Relaxed structures from a DFT study of cyclo[C(O)CCH2CHCHCCHCH] adsorbed on Rh(100)

They can include metastable forms and reference structures, such as a clean host or a free molecule. Learned potentials proposed many of the starting structures, and made any amorphous part.

A slab (C8H6ORh80), relaxed in rev-vdW-DF2 with the first 48 atoms held:
95
Lattice="10.7803 0 0 0 10.7803 0 0 0 25" pbc="T T F"
Rh 0 0 6
Rh 2.695 0 6
Rh 5.39 0 6
Rh 8.085 0 6
Rh 0 2.695 6
Rh 2.695 2.695 6
Rh 5.39 2.695 6
Rh 8.085 2.695 6
Rh 0 5.39 6
Rh 2.695 5.39 6
Rh 5.39 5.39 6
Rh 8.085 5.39 6
Rh 0 8.085 6
Rh 2.695 8.085 6
Rh 5.39 8.085 6
Rh 8.085 8.085 6
Rh 1.347 1.347 7.906
Rh 4.043 1.347 7.906
Rh 6.738 1.347 7.906
Rh 9.433 1.347 7.906
Rh 1.347 4.043 7.906
Rh 4.043 4.043 7.906
Rh 6.738 4.043 7.906
Rh 9.433 4.043 7.906
Rh 1.347 6.738 7.906
Rh 4.043 6.738 7.906
Rh 6.738 6.738 7.906
Rh 9.433 6.738 7.906
Rh 1.347 9.433 7.906
Rh 4.043 9.433 7.906
Rh 6.738 9.433 7.906
Rh 9.433 9.433 7.906
Rh 0 0 9.811
Rh 2.695 0 9.811
Rh 5.39 0 9.811
Rh 8.085 0 9.811
Rh 0 2.695 9.811
Rh 2.695 2.695 9.811
Rh 5.39 2.695 9.811
Rh 8.085 2.695 9.811
Rh 0 5.39 9.811
Rh 2.695 5.39 9.811
Rh 5.39 5.39 9.811
Rh 8.085 5.39 9.811
Rh 0 8.085 9.811
Rh 2.695 8.085 9.811
Rh 5.39 8.085 9.811
Rh 8.085 8.085 9.811
Rh 1.35 1.345 11.725
Rh 6.732 1.343 11.73
Rh 4.056 1.355 11.733
Rh 9.428 1.354 11.744
Rh 1.331 4.029 11.737
Rh 4.032 4.044 11.731
Rh 6.734 4.048 11.726
Rh 9.437 4.049 11.724
Rh 1.355 6.741 11.719
Rh 4.067 6.717 11.746
Rh 6.746 6.733 11.742
Rh 9.434 6.745 11.728
Rh 1.343 9.445 11.726
Rh 4.047 9.425 11.718
Rh 6.743 9.426 11.729
Rh 9.429 9.44 11.738
Rh 2.679 2.688 13.539
Rh 0.022 5.423 13.534
Rh 2.69 5.395 13.545
Rh 0.006 8.087 13.544
Rh 2.713 10.774 13.546
Rh 5.389 10.751 13.548
Rh 5.344 2.627 13.594
Rh 5.401 5.444 13.628
Rh 8.12 5.385 13.631
Rh 2.697 8.088 13.551
Rh 5.396 8.096 13.551
Rh 8.092 8.082 13.562
Rh 0.038 10.754 13.577
Rh 8.117 0.006 13.654
Rh 0.018 2.748 13.676
Rh 8.061 2.657 13.718
C 8.621 1.29 15.145
O 5.686 3.981 15.184
C 8.148 4.111 15.199
C 10.049 1.59 15.397
C 6.889 3.451 15.508
C 10.409 2.945 15.75
H 10.719 0.784 15.767
C 9.363 3.999 16.118
H 9.875 4.98 16.129
C 7.715 1.3 16.308
H 0.585 3.073 16.271
C 6.836 2.318 16.456
H 7.803 0.503 17.054
H 9.03 3.81 17.159
H 6.105 2.361 17.269

A slab (C8H6ORh80), relaxed in rev-vdW-DF2 with the first 48 atoms held:
95
Lattice="10.7803 0 0 0 10.7803 0 0 0 25" pbc="T T F"
Rh 0 0 6
Rh 2.695 0 6
Rh 5.39 0 6
Rh 8.085 0 6
Rh 0 2.695 6
Rh 2.695 2.695 6
Rh 5.39 2.695 6
Rh 8.085 2.695 6
Rh 0 5.39 6
Rh 2.695 5.39 6
Rh 5.39 5.39 6
Rh 8.085 5.39 6
Rh 0 8.085 6
Rh 2.695 8.085 6
Rh 5.39 8.085 6
Rh 8.085 8.085 6
Rh 1.347 1.347 7.906
Rh 4.043 1.347 7.906
Rh 6.738 1.347 7.906
Rh 9.433 1.347 7.906
Rh 1.347 4.043 7.906
Rh 4.043 4.043 7.906
Rh 6.738 4.043 7.906
Rh 9.433 4.043 7.906
Rh 1.347 6.738 7.906
Rh 4.043 6.738 7.906
Rh 6.738 6.738 7.906
Rh 9.433 6.738 7.906
Rh 1.347 9.433 7.906
Rh 4.043 9.433 7.906
Rh 6.738 9.433 7.906
Rh 9.433 9.433 7.906
Rh 0 0 9.811
Rh 2.695 0 9.811
Rh 5.39 0 9.811
Rh 8.085 0 9.811
Rh 0 2.695 9.811
Rh 2.695 2.695 9.811
Rh 5.39 2.695 9.811
Rh 8.085 2.695 9.811
Rh 0 5.39 9.811
Rh 2.695 5.39 9.811
Rh 5.39 5.39 9.811
Rh 8.085 5.39 9.811
Rh 0 8.085 9.811
Rh 2.695 8.085 9.811
Rh 5.39 8.085 9.811
Rh 8.085 8.085 9.811
Rh 1.353 1.347 11.733
Rh 6.721 1.338 11.736
Rh 9.459 1.338 11.721
Rh 4.051 1.356 11.741
Rh 1.333 4.027 11.746
Rh 6.72 4.052 11.72
Rh 9.448 4.06 11.701
Rh 1.348 6.74 11.719
Rh 4.058 6.713 11.736
Rh 6.739 6.728 11.739
Rh 9.426 6.749 11.73
Rh 1.334 9.444 11.726
Rh 4.045 9.432 11.72
Rh 6.738 9.421 11.719
Rh 9.411 9.449 11.75
Rh 4.043 4.029 11.757
Rh 8.153 2.701 13.548
Rh 0.007 5.427 13.54
Rh 2.679 5.397 13.546
Rh 2.689 8.087 13.547
Rh 5.385 8.089 13.545
Rh 10.778 8.086 13.546
Rh 2.698 10.772 13.547
Rh 2.677 2.684 13.557
Rh 8.087 5.361 13.65
Rh 5.378 5.492 13.639
Rh 8.084 8.074 13.562
Rh 5.366 10.725 13.552
Rh 0.033 10.752 13.573
Rh 5.38 2.588 13.715
Rh 0.03 2.762 13.728
Rh 8.057 10.748 13.712
C 8.642 1.356 15.014
C 7.964 3.97 15.135
O 5.516 4.141 15.286
C 10.008 1.635 15.44
C 6.624 3.391 15.382
C 7.416 0.991 15.669
C 6.332 1.972 15.673
C 10.278 3.005 15.796
H 10.645 0.835 15.86
C 9.097 3.912 16.158
H 5.458 1.774 16.303
H 9.475 4.937 16.311
H 0.408 3.197 16.375
H 7.399 0.223 16.453
H 8.704 3.576 17.141

A slab (C8H6ORh80), relaxed in rev-vdW-DF2 with the first 48 atoms held:
95
Lattice="10.7803 0 0 0 10.7803 0 0 0 25" pbc="T T F"
Rh 0 0 6
Rh 2.695 0 6
Rh 5.39 0 6
Rh 8.085 0 6
Rh 0 2.695 6
Rh 2.695 2.695 6
Rh 5.39 2.695 6
Rh 8.085 2.695 6
Rh 0 5.39 6
Rh 2.695 5.39 6
Rh 5.39 5.39 6
Rh 8.085 5.39 6
Rh 0 8.085 6
Rh 2.695 8.085 6
Rh 5.39 8.085 6
Rh 8.085 8.085 6
Rh 1.347 1.347 7.906
Rh 4.043 1.347 7.906
Rh 6.738 1.347 7.906
Rh 9.433 1.347 7.906
Rh 1.347 4.043 7.906
Rh 4.043 4.043 7.906
Rh 6.738 4.043 7.906
Rh 9.433 4.043 7.906
Rh 1.347 6.738 7.906
Rh 4.043 6.738 7.906
Rh 6.738 6.738 7.906
Rh 9.433 6.738 7.906
Rh 1.347 9.433 7.906
Rh 4.043 9.433 7.906
Rh 6.738 9.433 7.906
Rh 9.433 9.433 7.906
Rh 0 0 9.811
Rh 2.695 0 9.811
Rh 5.39 0 9.811
Rh 8.085 0 9.811
Rh 0 2.695 9.811
Rh 2.695 2.695 9.811
Rh 5.39 2.695 9.811
Rh 8.085 2.695 9.811
Rh 0 5.39 9.811
Rh 2.695 5.39 9.811
Rh 5.39 5.39 9.811
Rh 8.085 5.39 9.811
Rh 0 8.085 9.811
Rh 2.695 8.085 9.811
Rh 5.39 8.085 9.811
Rh 8.085 8.085 9.811
Rh 1.338 1.346 11.739
Rh 4.032 1.346 11.719
Rh 6.729 1.364 11.736
Rh 9.442 1.365 11.72
Rh 1.323 4.027 11.736
Rh 4.042 4.04 11.72
Rh 6.747 4.034 11.741
Rh 1.35 6.737 11.719
Rh 6.737 6.732 11.733
Rh 4.054 6.751 11.726
Rh 9.418 6.751 11.745
Rh 1.359 9.439 11.73
Rh 6.728 9.406 11.721
Rh 9.45 9.417 11.701
Rh 4.059 9.454 11.75
Rh 9.419 4.042 11.757
Rh 2.699 2.7 13.545
Rh 0.006 5.406 13.546
Rh 2.697 5.396 13.547
Rh 5.382 5.387 13.547
Rh 0.037 8.078 13.54
Rh 2.696 8.087 13.546
Rh 8.092 10.711 13.548
Rh 2.684 0.001 13.563
Rh 0.101 2.707 13.639
Rh 5.335 2.719 13.552
Rh 8.075 5.407 13.557
Rh 5.362 8.052 13.573
Rh 10.752 10.778 13.649
Rh 5.359 0.027 13.713
Rh 7.978 2.705 13.717
Rh 8.153 8.055 13.727
C 6.748 10.222 15.014
C 9.362 0.119 15.135
O 9.532 2.567 15.286
C 8.783 1.459 15.383
C 7.026 8.855 15.439
C 6.383 0.667 15.671
C 7.364 1.75 15.676
C 8.396 8.584 15.794
H 6.227 8.218 15.859
C 9.304 9.764 16.156
H 7.167 2.624 16.306
H 10.33 9.386 16.306
H 8.588 7.674 16.372
H 5.615 0.682 16.455
H 8.971 10.155 17.14

A slab (C8H6ORh80), relaxed in rev-vdW-DF2 with the first 48 atoms held:
95
Lattice="10.7803 0 0 0 10.7803 0 0 0 25" pbc="T T F"
Rh 0 0 6
Rh 2.695 0 6
Rh 5.39 0 6
Rh 8.085 0 6
Rh 0 2.695 6
Rh 2.695 2.695 6
Rh 5.39 2.695 6
Rh 8.085 2.695 6
Rh 0 5.39 6
Rh 2.695 5.39 6
Rh 5.39 5.39 6
Rh 8.085 5.39 6
Rh 0 8.085 6
Rh 2.695 8.085 6
Rh 5.39 8.085 6
Rh 8.085 8.085 6
Rh 1.347 1.347 7.906
Rh 4.043 1.347 7.906
Rh 6.738 1.347 7.906
Rh 9.433 1.347 7.906
Rh 1.347 4.043 7.906
Rh 4.043 4.043 7.906
Rh 6.738 4.043 7.906
Rh 9.433 4.043 7.906
Rh 1.347 6.738 7.906
Rh 4.043 6.738 7.906
Rh 6.738 6.738 7.906
Rh 9.433 6.738 7.906
Rh 1.347 9.433 7.906
Rh 4.043 9.433 7.906
Rh 6.738 9.433 7.906
Rh 9.433 9.433 7.906
Rh 0 0 9.811
Rh 2.695 0 9.811
Rh 5.39 0 9.811
Rh 8.085 0 9.811
Rh 0 2.695 9.811
Rh 2.695 2.695 9.811
Rh 5.39 2.695 9.811
Rh 8.085 2.695 9.811
Rh 0 5.39 9.811
Rh 2.695 5.39 9.811
Rh 5.39 5.39 9.811
Rh 8.085 5.39 9.811
Rh 0 8.085 9.811
Rh 2.695 8.085 9.811
Rh 5.39 8.085 9.811
Rh 8.085 8.085 9.811
Rh 1.35 1.345 11.732
Rh 4.034 1.347 11.743
Rh 9.437 1.349 11.721
Rh 6.734 1.356 11.728
Rh 1.355 4.036 11.725
Rh 4.05 4.035 11.724
Rh 6.742 4.05 11.728
Rh 9.442 4.04 11.72
Rh 1.351 6.743 11.72
Rh 4.048 6.739 11.725
Rh 9.434 6.739 11.721
Rh 1.352 9.441 11.731
Rh 6.726 9.422 11.747
Rh 9.432 9.438 11.719
Rh 6.726 6.74 11.756
Rh 4.045 9.424 11.766
Rh 5.392 0.022 13.549
Rh 8.105 2.695 13.548
Rh -0.001 5.39 13.539
Rh 8.119 5.385 13.539
Rh 0.002 8.089 13.542
Rh 0.005 0 13.55
Rh 2.683 0.008 13.568
Rh 8.094 0.008 13.55
Rh 0.003 2.692 13.551
Rh 5.412 2.665 13.583
Rh 5.447 5.37 13.646
Rh 2.686 8.041 13.633
Rh 8.119 8.091 13.55
Rh 2.708 2.743 13.655
Rh 2.683 5.388 13.69
Rh 5.427 8.139 13.659
C 3.189 4.045 15.151
C 3.098 6.747 15.158
C 4.65 4.162 15.399
C 4.561 6.694 15.484
C 5.246 5.435 15.735
O 5.2 7.819 15.693
H 5.164 3.283 15.841
H 1.19 7.148 16.082
C 2.304 4.141 16.335
H 6.198 5.48 16.271
C 2.162 6.689 16.354
H 2.005 3.198 16.808
C 1.89 5.301 16.882
H 2.57 7.316 17.172
H 1.274 5.26 17.786

A slab (C8H6ORh80), relaxed in rev-vdW-DF2 with the first 48 atoms held:
95
Lattice="10.7803 0 0 0 10.7803 0 0 0 25" pbc="T T F"
Rh 0 0 6
Rh 2.695 0 6
Rh 5.39 0 6
Rh 8.085 0 6
Rh 0 2.695 6
Rh 2.695 2.695 6
Rh 5.39 2.695 6
Rh 8.085 2.695 6
Rh 0 5.39 6
Rh 2.695 5.39 6
Rh 5.39 5.39 6
Rh 8.085 5.39 6
Rh 0 8.085 6
Rh 2.695 8.085 6
Rh 5.39 8.085 6
Rh 8.085 8.085 6
Rh 1.347 1.347 7.906
Rh 4.043 1.347 7.906
Rh 6.738 1.347 7.906
Rh 9.433 1.347 7.906
Rh 1.347 4.043 7.906
Rh 4.043 4.043 7.906
Rh 6.738 4.043 7.906
Rh 9.433 4.043 7.906
Rh 1.347 6.738 7.906
Rh 4.043 6.738 7.906
Rh 6.738 6.738 7.906
Rh 9.433 6.738 7.906
Rh 1.347 9.433 7.906
Rh 4.043 9.433 7.906
Rh 6.738 9.433 7.906
Rh 9.433 9.433 7.906
Rh 0 0 9.811
Rh 2.695 0 9.811
Rh 5.39 0 9.811
Rh 8.085 0 9.811
Rh 0 2.695 9.811
Rh 2.695 2.695 9.811
Rh 5.39 2.695 9.811
Rh 8.085 2.695 9.811
Rh 0 5.39 9.811
Rh 2.695 5.39 9.811
Rh 5.39 5.39 9.811
Rh 8.085 5.39 9.811
Rh 0 8.085 9.811
Rh 2.695 8.085 9.811
Rh 5.39 8.085 9.811
Rh 8.085 8.085 9.811
Rh 1.357 1.335 11.743
Rh 4.053 1.342 11.733
Rh 6.734 1.359 11.721
Rh 9.466 1.363 11.708
Rh 1.338 4.035 11.729
Rh 4.048 4.034 11.727
Rh 6.733 4.049 11.721
Rh 4.036 6.737 11.719
Rh 6.733 6.731 11.723
Rh 4.049 9.443 11.741
Rh 6.725 9.425 11.713
Rh 9.456 9.421 11.702
Rh 9.411 4.029 11.753
Rh 9.432 6.734 11.755
Rh 1.331 6.751 11.751
Rh 1.34 9.436 11.773
Rh 2.698 5.383 13.549
Rh 5.384 5.4 13.549
Rh 5.38 8.079 13.545
Rh 8.159 10.765 13.548
Rh 2.748 0.004 13.565
Rh 0.019 2.723 13.582
Rh 2.703 2.696 13.55
Rh 5.367 2.708 13.558
Rh 8.065 5.391 13.562
Rh 10.774 5.367 13.552
Rh 2.723 8.078 13.556
Rh 8.044 8.116 13.613
Rh 0.08 0.014 13.691
Rh 5.477 0.022 13.667
Rh 8.04 2.686 13.693
Rh 0.017 8.027 13.665
C 8.626 1.318 15.028
C 8.336 9.461 15.108
C 10 1.191 15.493
C 9.78 9.441 15.518
C 6.427 0.34 15.589
C 7.319 1.536 15.583
O 10.387 8.297 15.691
C 10.527 10.663 15.784
H 10.488 2.046 15.989
H 6.497 9.011 16.147
C 7.209 9.85 16.067
H 5.516 0.496 16.194
H 7.133 2.334 16.317
H 0.673 10.56 16.358
H 7.604 10.038 17.086
